ordered Ga0.375Al0.625As [Cm, #8], neutral arsenic monovacancy (VAs) (site 6 of 6), 32-atom cell, from the pure elements
functional: PBEsol
defect formation energy: 3.7 eV

RbLaSiC4N8 [I-4]
functional: r²SCAN
a-axis lattice constant: 8.520 Å
length of lattice vector c: 6.865 Å

TiIrGe [Pnma, #62]
functional: HSE06
density of states within about 0.4 eV of the Fermi energy: 0.521 states/eV per atom

ordered ZnSiAs1.5P0.5 [C2, #5]
functional: PBEsol
cell volume per atom: 21 Å^3/atom

CaF2-type nickel disilicide, bismuth substitutional on nickel (BiNi), 1 in 16
functional: SevenNet-0 (machine-learned potential)
energy of substitution: 4.4 eV

Ni5As [C2/m, #12]
functional: r2SCAN+rVV10
cell volume per atom: 11 Å^3/atom

Sr2Au(001) [Pnnm, #58], 9.0 Å film
functional: HSE06
density of states within about 0.2 eV of the Fermi energy: 0.586 states/eV per atom

ScAuSn [P63mc], (10-10) surface, 15.7 Å film
functional: HSE06
theoretical E_gap: 0.0 eV

Hf2Rh6C [Fm-3m], neutral C vacancy, 36-atom cell
functional: r²SCAN
average outward displacement of the defect's nearest neighbors: -0.032 Å
maximum host-atom displacement: 0.077 Å

ordered Sc0.5Al0.5N [P4mm, #99], neutral aluminum antisite on the scandium site (AlSc) (site 1 of 3), 48-atom cell
functional: HSE06
theoretical widest band gap in the vicinity of the Fermi level: 1.380 eV
theoretical energy separation between the highest filled and lowest empty states: 1.380 eV

NiAs-type aluminum phosphide [P63/mmc, #194], neutral phosphorus self-interstitial (P_i), 48-atom cell, P-rich
functional: HSE06
remark: doubtful: it includes the strain energy of another functional's geometry
defect formation energy: 2.4 eV

BaHfSe3 [Cmcm, #63]
functional: HSE06
theoretical minimum direct band gap: 1.204 eV